Computed values

At the r²SCAN+rVV10 level, calcium- and germanium-codoped wurtzite GaN, with 12.5% and 12.5% of cation sites occupied, respectively (stress-free, one quasi-random Ga36Ca6Ge6N48 cell) shows an effective CN of Ga of 3.9, an average bond distance of Ga to its bonded neighbors of 1.948 Å, an effective CN of Ge of 3.9, an average bond distance of Ge to its bonded neighbors of 1.886 Å, an effective CN of Ca of 4.0 and an average bond distance of Ca to its bonded neighbors of 2.248 Å.
According to r²SCAN+rVV10, Ga-doped antipolar orthorhombic Pbca ZrO2 with 6.25% Ga on the cation sites and 1.56% charge-compensating O vacancies on the O sites (clamped to the polar phase's (111) plane at +2% biaxial strain, in its own lowest orientation, one quasi-random Zr30Ga2O63 cell) has an effective CN of Ga of 4.7, an average bond distance of Ga to its bonded neighbors of 1.966 Å, an effective CN of Zr of 6.7, an average bond distance of Zr to its bonded neighbors of 2.156 Å, an effective CN of O of 3.3 and an average bond distance of O to its bonded neighbors of 2.142 Å.
According to r²SCAN+rVV10, Be/Sn co-doped rocksalt GaN with 8.33% Be and 8.33% Sn on the cation sites (stress-free, one quasi-random Ga40Be4Sn4N48 cell) has an effective CN of Ga of 5.7, an average bond distance of Ga to its bonded neighbors of 2.102 Å, an effective CN of Sn of 6.0, an average bond distance of Sn to its bonded neighbors of 2.161 Å, an effective CN of Be of 3.0 and an average bond distance of Be to its bonded neighbors of 1.708 Å.
According to r²SCAN+rVV10, Zn/Mo co-doped rocksalt GaN with 25% Zn and 8.33% Mo on the cation sites (stress-free, one quasi-random Ga32Zn12Mo4N48 cell) has an effective CN of Ga of 5.6, an average bond distance of Ga to its bonded neighbors of 2.098 Å, an effective CN of Zn of 5.7, an average bond distance of Zn to its bonded neighbors of 2.186 Å, an effective CN of Mo of 4.2 and an average bond distance of Mo to its bonded neighbors of 1.945 Å.